First-principles data

According to PBE+D3(BJ), LaNbS4 (Cm) (at 1.5 GPa) has an average volume per atom of 21.1 Å³/atom.
At the DFT-PBEsol level, Hf2Zr2C3N (R3m) (+1% uniaxial deformation along [0001]) shows an average transverse strain of -0.207 %.
As measured, CuO (tenorite, C2/c) has a formation enthalpy of -165.3 kJ/mol, or -0.8566 eV/atom (298 K). According to DFT-PBEsol, CuO (F-43m) (remark: doubtful) has a formation enthalpy of -0.41 eV/atom.
At the PBE+U level, Tl6VO5 (I4mm) shows a formation enthalpy of -1.17 eV/atom.